* Ni3InGa2 (space group P6/mmm): DFT (r2SCAN) N(E_F) 0.45 per eV per atom
* Sc2PSe (space group R-3m): DFT (r2SCAN) N(E_F) 0.39 per eV per atom
* Sr2FeMoO6 (space group C2/m): r2SCAN+U N(E_F) 0.10 per eV per atom
* V3Sn (space group Cmcm): DFT (r2SCAN) N(E_F) 0.77 per eV per atom
* V5W2Mo5 (space group C2/m): DFT (r2SCAN) N(E_F) 0.59 per eV per atom
* TiCu2P (space group I41/amd): DFT (r2SCAN) N(E_F) 0.50 per eV per atom
* Eu2Cd2As3 (space group C2/m): r2SCAN+rVV10 N(E_F) 0.13 per eV per atom
* Sr3Sn4 (space group Immm): DFT (r2SCAN) N(E_F) 0.42 per eV per atom
* Pd2B (space group Pnnm): DFT (r2SCAN) N(E_F) 0.26 per eV per atom
* Ti7GaN2 (space group Fm-3m): DFT (r2SCAN) N(E_F) 0.74 per eV per atom
* ScHfRhPd (space group F-43m): DFT (r2SCAN) N(E_F) 0.71 per eV per atom
* ordered YIn0.5Ga4.5 (space group P4/mmm): DFT (r2SCAN) N(E_F) 0.43 per eV per atom
* Sc8RhGa2 (space group C2/m): DFT (r2SCAN) N(E_F) 0.51 per eV per atom
* Ni5Pt7 (space group Pmmm): DFT (r2SCAN) N(E_F) 1.00 per eV per atom
* RhPdZnAl (space group P4mm): DFT (r2SCAN) N(E_F) 0.28 per eV per atom
* Y5Rh2Pt2 (space group Cmce): DFT (r2SCAN) N(E_F) 0.51 per eV per atom
* La2CoCu (space group P21/m): DFT (r2SCAN) N(E_F) 0.68 per eV per atom
* Y4Rh2Ga (space group R-3m): DFT (r2SCAN) N(E_F) 0.56 per eV per atom
* CeCuAl3 (space group I4mm): DFT (r2SCAN) N(E_F) 0.36 per eV per atom
* YMgZr2Ir4 (space group R-3m): DFT (r2SCAN) N(E_F) 0.39 per eV per atom
* ordered Mg0.25Zn0.75Rh (space group R-3m): DFT (r2SCAN) N(E_F) 0.50 per eV per atom
* Ag6In (space group R-3): DFT (r2SCAN) N(E_F) 0.29 per eV per atom
* YZn4Ga2 (space group Cmmm): DFT (r2SCAN) N(E_F) 0.27 per eV per atom
* Mo2GeB (space group P63/mmc): DFT (r2SCAN) N(E_F) 0.43 per eV per atom